Within optB88-vdW//rev-vdW-DF2, *CH2 → *CH + *H over Ru(0001) (remark: not checked against measurements) is found to have a surface reaction energy ΔE, each adsorbate in its own cell of -0.57 eV.
Within r2SCAN+rVV10//rev-vdW-DF2, the reaction Al(N(CH3)2)(CH3)2* → Al(CH3)2* + N(CH3)2* on Mo(111) (remark: this method puts whole depositions too far uphill) is found to have a surface reaction energy ΔE, each adsorbate in its own cell of 0.12 eV.